| Formula | Symmetry | Theory | Result |
|---|---|---|---|
| FeAlF5 | Immm | r2SCAN+U | iron 3d occupation number per atom 6.1; occupied Fe 3d band center relative to the valence band maximum -3.09 eV; aluminum 3p occupation number per atom 0.5; occupied Al 3p band center relative to the valence band maximum -6.64 eV; fluorine 2p occupation number per atom 5.7; occupied F 2p band center relative to the valence band maximum -5.17 eV |
| Mn2P3O10 | P-1 | r2SCAN+U | ΔHf -2.35 eV atom⁻¹ |
| CrPd3Au2 | Cmmm | r2SCAN | highest spin moment in any atom-centred sphere 3.53 Bohr magnetons |
| C2HK5N4 | P4/ncc | r2SCAN+rVV10 | mean Bader atomic volume of potassium 20.7 Å^3; mean Bader atomic volume of carbon 6.8 Å^3; mean Bader atomic volume of nitrogen 21.0 Å^3; mean Bader atomic volume of hydrogen 18.9 Å^3 |
| K2Sb2Se3S | P1 | r2SCAN+rVV10 | shortest Sb–S bond length 2.44 Å; shortest Sb–Se bond length 2.58 Å; shortest K–Se bond length 3.22 Å; shortest K–S bond length 3.23 Å |
| elpasolite Cs2NaHoCl6 | - | r2SCAN+rVV10 | C11 51.7 GPa; C12 11.6 GPa; C44 11.7 GPa |
| InGa2Br8 | C2/m | r2SCAN+rVV10 | cell volume per atom 32.5 Å3/atom |
| Y2Cu2In3 | C2/m | r2SCAN | L* value 79; CIELAB a* 2; CIELAB b* 4; chroma (C*ab) 5 |
| PtSc7Cl12 | R-3 | r2SCAN | electron effective mass in the ab plane 6.5 m₀; electron effective mass along c 3.0 m₀ |
| Ag7SeS2F2 | Imm2 | r2SCAN | electric field gradient Vzz at Se -15.9 ×10²¹ V/m²; selenium electric field gradient (EFG) asymmetry parameter 0.01; electric field gradient Vzz at S 2.32 ×10²¹ V/m²; sulfur electric field gradient (EFG) asymmetry parameter 0.60; S quadrupolar coupling constant CQ (absolute value) 3.89 MHz; maximum sulfur nuclear quadrupole resonance (NQR) frequency 2.06 MHz |
| Ru2RhPt6 | C2/m | r2SCAN | C44 78.6 GPa; C55 95.2 GPa; C66 116 GPa; C15 -20.5 GPa; C25 27.9 GPa; C35 -10.0 GPa |
| VRh2Ir | Cmcm | r2SCAN | free-carrier plasma energy without interband screening 5.06 eV; smallest principal value of unscreened ħω_p 4.81 eV; lowest plasmon energy 9.47 eV; solar absorptance of an opaque sample 32 %; visible light transmittance of a 10 nm film 5 %; hyperbolic spectral bandwidth Δ(ħω) 0.00 eV |